NbMo2Si6 in C222, -2% biaxial strain in the (001) plane / r²SCAN / volume per atom 13.3 A^3/atom
NiGe3Se2Te2 in Cm / PBEsol / volume per atom 21.1 A^3/atom
Mg₂Pb₂SnS₅ in No. 160, pressure: 4 GPa / PET-MAD-S 1.6 (machine-learned potential) / volume per atom 21.3 A^3/atom
YNi₃Zn₂ in No. 191 / HISS / volume per atom 14.5 A^3/atom